Formula & Space group & Case & Theory & Result \\
\hline
V$_{5}$CrMn$_{6}$ & Immm, No. 71 & - & r2SCAN & density of states N(E) averaged over approximately E$_{F}$ ± 0.4 eV 0.570 states/eV per atom \\
Nb$_{2}$Mo$_{3}$Se$_{10}$ & Cm, No. 8 & biaxially strained by -2.4% in the (001) plane & optB88-vdW & density of states N(E) averaged over approximately E$_{F}$ ± 0.4 eV 0.314 states/eV per atom \\
Ca$_{3}$FeNb$_{2}$O$_{9}$ & P-3m1, No. 164 & at a pressure of 3 GPa & HSE06 & density of states N(E) averaged over approximately E$_{F}$ ± 0.4 eV 0.049 states/eV per atom; spin polarization around the Fermi energy -97.05 %; largest on-site spin moment 3.645 μ_B \\
La$_{3}$YSc$_{2}$O$_{6}$ & C2/m, No. 12 & uniaxial strain ε = -0.5% along [001] & PBEsol & density of states N(E) averaged over approximately E$_{F}$ ± 0.4 eV 0.334 states/eV per atom; strain energy E$_{s}$ 0.221 meV per atom; uniaxial stress σ (positive in tension) -0.692 GPa \\
Ca$_{2}$PtRhSi$_{2}$ & P2$_{1}$/m, No. 11 & - & LDA & density of states N(E) averaged over approximately E$_{F}$ ± 0.4 eV 0.575 states/eV per atom \\
Sr$_{3}$Rh$_{7}$Cu$_{2}$ & R-3m, No. 166 & at a pressure of 10 GPa & AM05 & density of states N(E) averaged over approximately E$_{F}$ ± 0.4 eV 1.128 states/eV per atom \\
Y2MnPt9 & I4/mmm & on the lattice of Sc2MnPt9 & r2SCAN & density of states N(E) averaged over approximately E$_{F}$ ± 0.4 eV 0.675 states/eV per atom; spin polarization around the Fermi energy 9.46 %; largest on-site spin moment 4.202 μ_B \\
HfZrTi$_{2}$As$_{2}$ & Cmcm, No. 63 & - & HSE06 & density of states N(E) averaged over approximately E$_{F}$ ± 0.4 eV 0.415 states/eV per atom \\